Simulation summary

Calculations on an O atom (bonded to 4 Zn; 3.19 Å from the defect) at interstitial H (charge -1; as a hydroxyl; nearest metals Zn at 2.5 Å, Zn at 2.5 Å, Zn at 2.7 Å, In at 2.9 Å and Zn at 3.1 Å) in amorphous In-Zn-O with In:Zn = 1:2 with LAK on r²SCAN geometries (remark: such values missed their lab check; a learned potential made the glass; it may ionize in a larger cell; metals trap two of the electrons, and in HSE06 such forms are almost never as stable as charge +1; includes a lasting rearrangement of the glass; the sign means little, as η is near 1) yield a C_Q(¹⁷O) of 0.99 MHz. With r²SCAN+rVV10, we obtain for a coherently strained Ru film on bare ZrN(100) (2 ML coverage) (remark: a stack has a lower form in a 2×2 cell) a vacuum level relative to the Fermi level of 4.58 eV, a min. distance, first deposited layer to substrate nitrogen atoms of 2.09 Å, a q_Bader per atom (first layer) of -0.15 e, an absolute value of the Hirshfeld-projected spin moment per atom, top layer of 1.50 Bohr magnetons and an ε_d − E_F (top layer) of -1.38 eV. With transition-state theory on r²SCAN+rVV10 (no better than guessing on published processes), we obtain for the initial uptake of Mo(C6H6)2 after the inhibitor acetylacetone (enol) (100 Pa; a full layer wherever it stays) on Mo(110) (clean) vs. a-SiO2 (4.1 OH nm⁻²) (at 10 Pa precursor) (remark: this method missed its lab check on sticking probabilities; first steps on ideal surfaces, not a film's selectivity; one patch of a glass that a learned potential made; the limits are for a further step that takes 1 s or no time; the slab has a lower form; this approach missed its lab check on selectivity; uptake on Mo(110) is rough; uptake on SiO2 may be too low) a lower bound on log10(r_uptake on Mo(110) / r_uptake on SiO2) at 150 °C of -19.2, a lower bound on log10(r_uptake on Mo(110) / r_uptake on SiO2) at 250 °C of -14.9, a lower bound on log10(r_uptake on Mo(110) / r_uptake on SiO2) at 350 °C of -11.9, an upper estimate of log10 of the uptake rate on Mo(110) relative to SiO2 at 150 °C of -16.3, an upper estimate of log10 of the uptake rate on Mo(110) relative to SiO2 at 250 °C of -9.9 and an upper estimate of log10 of the uptake rate on Mo(110) relative to SiO2 at 350 °C of -5.6. Calculations on the gas-phase dissociation AlMe(SMe)⁺ → AlMe⁺ + SMe with ωB97M-V//ωB97X-D3(BJ) (remark: not checked against measurements) yield a dissociation energy at 0 K of 3.55 eV. With optB88-vdW//rev-vdW-DF2, we obtain for cyclo[C(CH2CH3)(SiI)CHCHCHCH]* on Ni/Si-terminated NiSi(111) (remark: the same calculation in rev-vdW-DF2 missed its lab check) a formation energy w.r.t. CH4(g) + SiH4(g) + HI(g) + H2(g) of 4.27 eV. Calculations on AlMeCl2 adsorbed on amorphous SiO2 with 4.1 OH per nm² (non-dissociative adsorption, θ = 0.69 nm⁻²) with HSE06-D3//r²SCAN+rVV10 (remark: the same calculation in r2SCAN+rVV10 missed its lab check; one small patch, and a learned potential made the glass; counts from the monomer, though the vapour can be largely dimers; the surface is metastable, as it has a lower form) yield an adsorption energy E_ads (negative = exothermic) of -1.75 eV. With RPBE on rescaled r²SCAN geometries, we obtain for a free-standing 1.12 nm thick (110) film of Mo (space group Im-3m) (5 atomic layers, 300 K, current along [1-1-1]) (remark: not checked against measurements) a ballistic-limit G/W (chemical potential shift Δμ = -0.2 eV) of 18.5 G₀/nm, a ballistic-limit G/W (chemical potential shift Δμ = -0.1 eV) of 18.5 G₀/nm, a ballistic-limit G/W (chemical potential shift Δμ = +0.1 eV) of 22.4 G₀/nm and a ballistic-limit G/W (chemical potential shift Δμ = +0.2 eV) of 25.1 G₀/nm. With LAK on r²SCAN geometries, we obtain for an O atom (bonded to 2 In, 1 Ga and 1 Zn; to 3 In, 1 Ga and 1 Zn without the defect; 2.33 Å from the defect) at an O vacancy (charge +2; the missing O was bonded to 3 In and 1 Ga; nearest metals Ga at 2.1 Å, In at 2.3 Å, In at 2.4 Å, In at 2.5 Å and Zn at 3.1 Å) in non-crystalline InGaZnO4 (remark: such values missed their lab check; a learned potential made the glass; includes a lasting rearrangement of the glass) a C_Q(¹⁷O) of -1.59 MHz. Calculations on a surface Hf atom (bonded to 6 O, and to N of the adsorbate; 3.0 Å below the adsorbate-free surface's top heavy atom) beside reacted Zr(NMe2)4 (turned into C8H25N4Zr (with H from the slab, on Hf and O)) on a-HfO2 with OH coverage of 6.7 nm⁻² (0.84 nm⁻² coverage) with r²SCAN ΔSCF on r²SCAN+rVV10 geometries (remark: its lab check passed, but had no case like this; one small patch, and a learned potential made the glass; other products may be lower; less sure for a transition metal in a compound) yield an E_B(Hf 4f7/2) − E_B(substrate Hf 4f7/2) of 0.36 eV, a ΔBE_initial(Hf 4f7/2) vs. substrate peak of 0.39 eV and a Hf 4f7/2 final-state shift vs. the substrate line of -0.03 eV. With rev-vdW-DF2//r²SCAN+rVV10, we obtain for the reaction [CH3S]* + HfCl4 → Cl* + [CH3S]HfCl3 at a full inhibitor layer of methanethiol (bound by MeSH → CH3S* + ½ H2; 6.3 per nm²) on clean ruthenium (0001) surface (1.57 nm² supercell) (remark: not checked against measurements; a higher saddle may lie on the way; from a constrained structure, not a true saddle) a transition-state energy relative to the separated reactants of -0.14 eV and an activation barrier from the adsorbed state of 0.61 eV. With transition-state theory on optB88-vdW//r²SCAN+rVV10, we obtain for the reaction O-H* + Mo(NtBu)2(NMe2)2 → O-Mo(NtBu)2(NMe2)* + HNMe2 (Mo(NtBu)2(NMe2)2 = bis(tert-butylimido)bis(dimethylamido)molybdenum) on amorphous Ta2O5 with 4.7×10¹⁴ OH/cm² (1.27 nm² supercell, gas pressure 10 Pa) (remark: r2SCAN+rVV10 missed its lab check on sticking probabilities; a lower, reacted state exists; an upper limit; crowded by its periodic images; no saddle was found; one patch of a glass that a learned potential made; the slab has a lower form) a log10 of the net turnover frequency in s⁻¹ at 150 °C, neglecting competing reactions of 4.2, a log10 of the net turnover frequency in s⁻¹ at 250 °C, neglecting competing reactions of 4.1, a log10 of the net turnover frequency in s⁻¹ at 350 °C, neglecting competing reactions of 4.1 and a log10 of the net turnover frequency in s⁻¹ at 450 °C, neglecting competing reactions of 4.0. Calculations on a free-standing (110) film of 4 cation layers cut from rutile (P42/mnm) TiO2 (2×1 cell, with 2 × (O added as a peroxide) on each face per 38 Å² cell) with r²SCAN+rVV10 (remark: not checked against measurements; the k-mesh can miss a band edge) yield a χ (bulk CBM, two-surface average) of 5.54 eV. With transition-state theory on rev-vdW-DF2//r²SCAN+rVV10, we obtain for the reaction [C6H6N]* + Ru(C6H6)(chd) → [C6H6N]Ru(C6H6)* + chd (Ru(C6H6)(chd) = (benzene)(1,3-cyclohexadiene)ruthenium) at a full inhibitor layer of aniline (bound by aniline → C6H6N* + ½ H2; 4.5 per nm²), less one molecule per cell, on pristine TiN(100) (1.78 nm² supercell, gas pressure 10 Pa) (remark: not checked against measurements; an unconfirmed saddle; its electronic state is in doubt; with estimated vibrations) an E_a(from adsorbed state, 250 °C) in the Arrhenius rate law of 2.53 eV, a log10 of the surface reaction rate constant relative to the adsorbed state, k in s⁻¹, T = 250 °C of -11.3 and a log10 of the reactive sticking coefficient at 250 °C of -24.5. Calculations on diffusion of the Co vacancy along the coincidence interface of B20 CoSi(001) with bcc Ta(110) (matched at 6:15 surface cells, rotated by 1°, Ta strained by 2.7% and -3.2%) with RPBE (remark: the same calculation in r2SCAN missed its lab check; an idealized interface; not relaxed in its magnetic state; the saddle's electronic state is unsure; the interface was relaxed in a higher electronic state) yield a migration barrier along the easiest direction, referenced to bulk of -0.27 eV and a migration barrier in the easiest direction minus the bulk's, plus the segregation energy of -0.95 eV. Calculations on the gas-phase dissociative ionization e⁻ + HCOOMe → O2CH + CH3⁺ + 2 e⁻ (parent molecule: methyl formate) with B2GP-PLYP-D3(BJ)//ωB97X-D3(BJ) (remark: this method's mean absolute error is over its lab check's limit) yield a thermochemical onset at 0 K of 13.65 eV. Calculations on Zn substituting for W in free-standing monolayer 2H-WS2 with dielectric-dependent range-separated hybrid r²SCAN yield a most positive stable charge state of 1 e and a lowest accessible stable charge state q of -2 e. With a mean-field microkinetic model on r²SCAN+rVV10//rev-vdW-DF2 (worse than guessing on published processes), we obtain for (EtCp)Ir(CO)₂-based thermal Ir ALD on the Ir(111) substrate with H2 as counter-reactant (doses: 10 Pa for 2 s then 100 Pa for 10 s, with 5 s purges) (remark: this model missed its lab check; the precursor already loosens a ligand as it lands; the model has no sink for the precursor's carbon, so any that stays limits growth; no growth of Ir; that may be false, as this functional puts deposition too far uphill; not yet steady) a net GPC (Ir, 100 °C) of 0.011 atoms/nm². With DFT (r2SCAN), we obtain for O vacancy (V_O) in an MIM stack of amorphous SiO2 with Pt(111) electrodes (in a-SiO2, 8.5 Å from the outermost atomic plane of the electrode at interface 1, coordinated by 2 Si, 9.9×10¹³ cm⁻²) (remark: one site in one model) a charge state of the defect when the electrode sets the Fermi level of 0.00 e, a defect-induced gain in Bader electrons of the electrode of -0.05 and a shortest Si-Si distance across the vacancy of 2.38 Å. With DD-RSH-CAM, we obtain for Br on As's site in zinc-blende GaAs (space group F-43m) (remark: a further charge may be stable) a highest stable charge state of 2 e and a lower end of the stable charge-state range of 0.00 e. Calculations on an O vacancy (charge +1; the missing O was bonded to 2 In and 2 Zn; nearest metals Zn at 2.0 Å, In at 2.1 Å, In at 2.4 Å, Zn at 2.8 Å and In at 3.4 Å) in amorphous InGaZnO_x (In/Ga/Zn molar ratio 2/1/3) with LAK on r²SCAN geometries (remark: not checked against measurements; a learned potential made the glass; it may ionize in a larger cell; this form is never the stable one in HSE06) yield an overall ESR hyperfine broadening from In, Ga and H nuclei (standard deviation σ) of 420.5 mT, a standard deviation of the full EPR spectrum due to In, Ga and H hyperfine splittings excluding the largest-contributing nucleus of 21.4 mT and a spin delocalization (participation ratio, fraction of the ~160-atom cell) of 0.047. With hybrid DFT (HSE06), we obtain for interstitial Ti in zinc-blende AlP (space group F-43m) a closest titanium–phosphorus distance, charge state +3 of 2.38 Å and a closest titanium–aluminum distance, charge state +2 of 2.58 Å. With LAK on r²SCAN geometries, we obtain for an In atom (neighbours O at 2.08, 2.10, 2.13, 2.15 and 2.26 Å; nearest metal Ga at 3.10 Å; 6.3 Å from the defect) at an O vacancy holding one H (charge 0; as H on metal; the missing O was bonded to 3 Ga; nearest metals Ga at 1.8 Å, Ga at 2.0 Å, Ga at 2.3 Å, In at 2.9 Å and Zn at 3.1 Å) in amorphous InGaZnO_x (In/Ga/Zn molar ratio 1/4/1) (remark: not checked against measurements; a learned potential made the glass; the structure isn't a minimum in HSE06; the isotropic part lacks core polarization; this form is never the stable one in HSE06) an a_iso(¹¹⁵In) of 46.5 MHz, a smallest-magnitude eigenvalue of the In-115 hyperfine matrix of 44.9 MHz, a ¹¹⁵In hyperfine interaction along the principal axis of second-strongest coupling of 45.2 MHz and a strongest principal hyperfine coupling to the indium-115 nucleus of 49.4 MHz. Calculations on an adlayer of SiCl on Cu(111) (0.9 nm² cell) with rev-vdW-DF2 (remark: lies above a mixture of thinner and denser layers in rev-vdW-DF2) yield an E_f/adsorbate (mean) at 2.2 per nm², gas references SiH4, HCl and H2 of -1.14 eV. Calculations on the Ga-O scission intermediate (Ga2O3 model cluster: Ga(OH)2(H2O)-OGa(OH)2(H2O), etchant: H3PO4, solvent: water) (3 further explicit waters, etchant at 1 mol/L, a path on which the metal first binds the new group; at this point: with the bond whole and a new group other than water on the metal) with B3LYP-D4/C-PCM yield a Ga–O distance to the leaving group of 1.988 Å. Calculations on the gas-phase reaction HfCpCl3 + Si(OH)(OSiH3)3 → Hf(OSi(OSiH3)3)CpCl2 + HCl (second reactant: a molecular model of a lone silanol; surface modeled: silica) with transition-state theory with Eckart tunneling on r²SCAN-D4//ωB97X-D3(BJ) (remark: not checked against measurements; overstated, as the saddle lies below the reactants) yield a log10 of the high-pressure-limit rate constant (cm³ molecule⁻¹ s⁻¹) at 100 °C of -17.1, a log10 of the high-pressure-limit rate constant (cm³ molecule⁻¹ s⁻¹) at 200 °C of -17.2, a log10 of the high-pressure-limit rate constant (cm³ molecule⁻¹ s⁻¹) at 300 °C of -17.3 and a log10 of the high-pressure-limit rate constant (cm³ molecule⁻¹ s⁻¹) at 400 °C of -17.3. With detailed balance with unit sticking on rev-vdW-DF2, we obtain for AlFI2 on Al/Ni-terminated NiAl(110) (remark: this method missed its lab check on binding energies; a bond is so stretched that an adsorbate may be little more than its pieces; some starts fell apart, so it may be short-lived) a log10 of the desorption rate constant in s⁻¹ at 200 °C of -4.9, a log10 of the desorption rate constant in s⁻¹ at 300 °C of -1.0 and a log10 of the desorption rate constant in s⁻¹ at 400 °C of 1.7. Calculations on the reaction RhCl(CO)2* → RhCl(CO)* + CO* on Rh(111) precovered with 4.0 NH per nm² (1.01 nm² cell) with optB88-vdW//rev-vdW-DF2 (remark: the same calculation in rev-vdW-DF2 missed its lab check on clean surfaces' barriers; the barrier may be too high, as the path starts above the reactants' lowest state; the layer rearranges into a higher form than its reference, and a lower one may exist; the saddle is mainly another motion than the bond's breaking) yield a barrier height from the adsorbed reactant to the transition state of 0.41 eV, an apparent activation energy relative to the gas-phase reactant of -3.02 eV and a ΔΔE_TS (covered − clean, each vs. gas phase) of 0.24 eV. Calculations on an N dangling bond (backed by two Si) near the interface of Si3N4 on the polar faces of GaN (1.8 Å into the amorphous Si3N4 from interface 2, the N face, (000-1), of GaN against Si3N4, total charge 0, reaction: among the atoms of N• + H2, a step that breaks N-H and N-H and forms N-H) with r²SCAN+rVV10 (remark: one path at one site in one model; a more direct path may be much lower; more than one step, with one saddle converged; not checked against measurements) yield a TS energy referenced to the separated reactants, neutral dangling bond and gas-phase H2 of 0.00 eV. Calculations on an As interstitial defect (As(i)) in β-Si3N4 with r²SCAN with HSE06 band edges (remark: a lower state may be missing; the host's gap may be too narrow) yield a (2+/+) double donor level above the valence band of 1.80 eV, a (2+/+) double donor level below the conduction band of 3.97 eV, a (+/0) donor level above the valence band of 2.87 eV, a (+/0) donor level below the conduction band of 2.90 eV, a (0/-) acceptor level above the valence band of 3.35 eV and a (0/-) acceptor level below the conduction band of 2.42 eV. With LC-ωPBE-D3(BJ)/SMD//B3LYP-D4, we obtain for the aqueous cleavage of the Ga-N bond of [Ga(OH)3-NH2]⁻ (a cluster model of GaN in an alkali) by HF2⁻ (3 further explicit waters, etchant at 1 mol/L, a path on which the metal first binds the new group) (remark: this method missed its lab check; continuum solvation is poor at so high a charge; includes the metal's uptake of water; the metal may hold too few waters) a ΔG of the reactant complex vs. separated reactants (25 °C) of -32.9 kJ/mol, a Gibbs free energy change at 25 °C from the separated reactants to transition state 1 (Ga-F bond-forming step) of -16.7 kJ/mol, an intermediate free energy referenced to the free reactants (bond not yet broken, entering group other than water bonded to the metal, 25 °C) of -42.5 kJ/mol, a ΔG_TS2 relative to the free reactants (Ga-N breaking, T = 25 °C) of -25.1 kJ/mol and a ΔG(separated reactants → product complex) at 25 °C of -34.2 kJ/mol. Calculations on an isolated 0.8 nm thick (110) slab of CoAl (space group Pm-3m) (slab of 4 atomic layers, ordered N adlayer (8.9 atoms/nm²) on the top surface, 300 K, transport along [001]) with r²SCAN on rescaled PBEsol geometries (remark: not checked against measurements) yield a Sharvin conductance per unit width of 5.71 G₀/nm, a ballistic conductance per unit cross-sectional area of 0.555 ×10¹⁵ S/m², a ballistic conductance per unit area relative to bulk of 1.33, a fraction of bulk conductivity at the same constant scattering time of 0.734 and a ballistic conductance normalized to the clean-film value in the same crystallographic direction of 0.630. With scalar-relativistic LDA, we obtain for an isolated system of one neutral iodine atom and one neutral mercury atom (lowest-energy state found, with respect to the isolated atoms) (remark: not checked against measurements) an interaction energy at a separation of 0.9 Å of 564.1 eV, an interaction energy at a separation of 1 Å of 357.0 eV, an interaction energy at a separation of 1.1 Å of 227.3 eV, an interaction energy at a separation of 1.2 Å of 146.0 eV, an interaction energy at a separation of 1.3 Å of 94.60 eV and an interaction energy at a separation of 1.4 Å of 61.70 eV.